Calculations on a Si dangling bond (backed by three Si) near the interface of HfO2/SiO2 on Si(001) (0.4 Å into the Si from interface 1, the upper (001) face of Si against SiO2, total charge +1, reaction: Si-H + H on an anion → bare Si + H2) with HSE (remark: one path at one site in one model; the products have a lower arrangement; this method missed its lab check) yield an energy of the final state relative to the neutral dangling bond alone, H2 in the gas and a hole at the valence edge of Si of -0.03 eV.
With r²SCAN, we obtain for a Si dangling bond (backed by three Si, a centre of the Pb family) near the interface of Si4O5N2/Si(001) interface (0.9 Å into the Si from interface 1, total charge +1, reaction: among the atoms of Si-H + H in a bond of the channel, a step that breaks Si-H and Si-H and forms Si-Si and H-H) (remark: one path at one site in one model; the end is hardly a minimum; the end differs between HSE06 and r2SCAN; a lower spin state wasn't relaxed; the same calculation in HSE06 missed its lab check) an energy of the final state relative to the neutral dangling bond alone, H2 in the gas and a hole at the valence edge of Si of 0.76 eV.